{"compound": "polar o-phase of HfO2 (Pca2₁)", "system": "(001) film at -2% biaxial strain, uniform polarization reversal with oxygen crossing the cation planes, through Pbcm", "method": "PBEsol", "remark": "the same calculation in r2SCAN+rVV10 missed its lab check; real films switch at far lower fields", "ideal coercive field from the steepest point of the switching energy profile, forward [MV/cm]": 18.6, "intrinsic Ec from the steepest slope of the path (backward) [MV/cm]": 18.6}
{"compound": "polar Pca2₁ ZrO2 containing Sc on 6.25% of cation sites together with compensating O-site vacancies on 1.56% of O sites", "system": "(001) film at +1% biaxial strain, one quasi-random Zr30Sc2O63 cell, uniform polarization reversal through the tetragonal structure", "method": "r2SCAN", "remark": "the same calculation in r2SCAN+rVV10 missed its lab check; real films switch at far lower fields", "ideal coercive field from the steepest point of the switching energy profile, forward [MV/cm]": 8.4, "intrinsic Ec from the steepest slope of the path (backward) [MV/cm]": 7.6}
{"compound": "Pca2₁ ZrO2 with 6.25% Ti on the cation sites", "system": "(111) film at -2% biaxial strain, one quasi-random Zr30Ti2O64 cell, uniform polarization reversal through the tetragonal structure", "method": "r2SCAN+rVV10", "remark": "this method missed its lab check; real films switch at far lower fields", "ideal coercive field from the steepest point of the switching energy profile, forward [MV/cm]": 8.5, "intrinsic Ec from the steepest slope of the path (backward) [MV/cm]": 8.1}
{"compound": "ferroelectric orthorhombic (Pca2_1) HfO2 with 4.69% uncompensated oxygen vacancies (per O site)", "system": "stress-free, Hf32O61 cell, uniform polarization reversal with the polar and spacer layers swapping roles", "method": "r2SCAN", "remark": "the same calculation in r2SCAN+rVV10 missed its lab check; real films switch at far lower fields", "ideal coercive field from the steepest point of the switching energy profile, forward [MV/cm]": 18.5, "intrinsic Ec from the steepest slope of the path (backward) [MV/cm]": 12.4}
{"compound": "wurtzite Ga0.75Sc0.25N alloyed with B at 12.5% of the cation sites", "system": "stress-free, one quasi-random Ga30Sc12B6N48 cell, uniform polarization reversal through the layered hexagonal structure", "method": "r2SCAN", "remark": "the same calculation in r2SCAN+rVV10 missed its lab check; real films switch at far lower fields", "ideal coercive field from the steepest point of the switching energy profile, forward [MV/cm]": 26.6, "intrinsic Ec from the steepest slope of the path (backward) [MV/cm]": 28.1}
{"compound": "polar Pca2₁ ZrO2 containing Ca on 3.12% of cation sites together with compensating O-site vacancies on 1.56% of O sites", "system": "(001) film at -1% biaxial strain, one quasi-random Zr31CaO63 cell, uniform polarization reversal with the polar and spacer layers swapping roles", "method": "PBEsol", "remark": "the same calculation in r2SCAN+rVV10 missed its lab check; real films switch at far lower fields", "ideal coercive field from the steepest point of the switching energy profile, forward [MV/cm]": 7.8, "intrinsic Ec from the steepest slope of the path (backward) [MV/cm]": 6.8}
{"compound": "ferroelectric orthorhombic (Pca2_1) HfO2 with 3.12% uncompensated oxygen vacancies (per O site)", "system": "(111) film at -2% biaxial strain, Hf32O62 cell, uniform polarization reversal with oxygen crossing the cation planes, through Pbcm", "method": "PBEsol", "remark": "the same calculation in r2SCAN+rVV10 missed its lab check; real films switch at far lower fields", "ideal coercive field from the steepest point of the switching energy profile, forward [MV/cm]": 15.4, "intrinsic Ec from the steepest slope of the path (backward) [MV/cm]": 15.4}
{"compound": "polar Pca2₁ ZrO2 containing Al on 6.25% of cation sites together with compensating O-site vacancies on 1.56% of O sites", "system": "(001) film at -1% biaxial strain, one quasi-random Zr30Al2O63 cell, uniform polarization reversal through the tetragonal structure", "method": "LDA", "remark": "the same calculation in r2SCAN+rVV10 missed its lab check; real films switch at far lower fields", "ideal coercive field from the steepest point of the switching energy profile, forward [MV/cm]": 11.6, "intrinsic Ec from the steepest slope of the path (backward) [MV/cm]": 7.8}